| compound | space group | method | computed E<sub>g</sub> (direct) [eV] |
|---|---|---|---|
| BaCaGe | Pnma | DFT-HSE06 | 0.64 |